First-principles data

Task: estimate the DFT-PBEsol result for monoclinic Hf2Ti2VN5 in C2/m, no. 12 (-1% biaxial strain in the (001) plane).
Answer: density of states N(E) averaged over approximately E_F ± 0.2 eV 0.392 states/eV per atom, E(ε) − E(0) 4.021 meV/atom and average of the two in-plane principal stresses (tension taken as positive) -6.240 GPa

Task: estimate the DFT-r2SCAN result for orthorhombic WRuIrCo in Pmmm, no. 47 (-0.75% uniaxial strain along [100]).
Answer: density of states N(E) averaged over approximately E_F ± 0.2 eV 0.479 states/eV per atom and average band velocity magnitude at E_F 5.000 10⁵ m/s

Task: estimate the DFT-PBE result for trigonal NbMoS2Se2 in P3m1, no. 156 (+0.8% biaxial strain in the (0001) plane).
Answer: density of states N(E) averaged over approximately E_F ± 0.2 eV 0.479 states/eV per atom

Q: What does DFT-PBE give for cubic titanium disilicide in Fm-3m, no. 225?
A: The density of states N(E) averaged over approximately E_F ± 0.2 eV is 1.056 states/eV per atom and the average band velocity magnitude at E_F is 3.544 10⁵ m/s.

Task: estimate the DFT-PBE result for tetragonal FeCoPd in I4mm, no. 107.
Answer: density of states N(E) averaged over approximately E_F ± 0.2 eV 0.810 states/eV per atom, average band velocity magnitude at E_F 3.030 10⁵ m/s, spin polarization near E_F -65.29 % and largest atomic spin magnetic moment 2.849 μB

Q: What does DFT-PBE give for NiPt2 in Fm-3m?
A: The density of states N(E) averaged over approximately E_F ± 0.2 eV is 1.325 states/eV per atom, the average band velocity magnitude at E_F is 2.214 10⁵ m/s, the spin polarization near E_F is -42.73 % and the largest atomic spin magnetic moment is 0.850 μB.

Q: What does DFT-PBEsol give for trigonal MoCo8Ni in P3m1, no. 156?
A: The density of states N(E) averaged over approximately E_F ± 0.2 eV is 0.991 states/eV per atom, the spin polarization near E_F is -48.04 % and the largest atomic spin magnetic moment is 1.656 μB.

Q: What does DFT-r2SCAN give for rhombohedral Co3NiGe4 in R3, no. 146 (remark: doubtful: the k-mesh, or the interpolation on it, may be too coarse)?
A: The density of states N(E) averaged over approximately E_F ± 0.2 eV is 0.416 states/eV per atom.

Q: What does DFT-PBE give for monoclinic Pt2IrNiSi4 in Pm, no. 6?
A: The density of states N(E) averaged over approximately E_F ± 0.2 eV is 0.254 states/eV per atom.

Task: estimate the DFT (LDA) result for B2 CoFe in Pm-3m, no. 221 (+2.4% uniaxial strain along [001], other dimensions held).
Answer: density of states N(E) averaged over approximately E_F ± 0.2 eV 0.930 states/eV per atom, average band velocity magnitude at E_F 3.096 10⁵ m/s, spin polarization near E_F -65.17 %, largest atomic spin magnetic moment 2.572 μB, E(ε) − E(0) 5.212 meV/atom and σ (uniaxial, tension positive) 6.613 GPa
As measured, unstrained CoFe (Pm-3m) has an ordered moment of 2.9 μB (for Fe, ordered alloy, neutron diffraction and magnetometer).

Task: estimate the DFT-PBE result for tetragonal BaFe2ZrO6 in P4/mmm, no. 123.
Answer: density of states N(E) averaged over approximately E_F ± 0.2 eV 0.544 states/eV per atom and spin polarization near E_F -54.90 %

Task: estimate the WC result for HfNiSi2 in Pmn21 (+1.5% biaxial strain in the (001) plane).
Answer: density of states N(E) averaged over approximately E_F ± 0.2 eV 0.299 states/eV per atom, E(ε) − E(0) 6.159 meV/atom and average of the two in-plane principal stresses (tension taken as positive) 4.532 GPa

Q: What does SCAN give for hexagonal PdIrGe in P63/mmc, no. 194?
A: The density of states N(E) averaged over approximately E_F ± 0.2 eV is 0.522 states/eV per atom.

Q: What does DFT-PBE give for CaF2-type nickel disilicide (-3% uniaxial strain along [110])?
A: The density of states N(E) averaged over approximately E_F ± 0.2 eV is 0.295 states/eV per atom and the average band velocity magnitude at E_F is 6.298 10⁵ m/s.

Q: What does DFT-PBEsol give for CoNi3SiPb3 in Pm?
A: The density of states N(E) averaged over approximately E_F ± 0.2 eV is 0.498 states/eV per atom.

Task: estimate the DFT-PBE result for Co3Ni2Cu in P-3m1.
Answer: density of states N(E) averaged over approximately E_F ± 0.2 eV 1.076 states/eV per atom, spin polarization near E_F -68.50 % and largest atomic spin magnetic moment 1.789 μB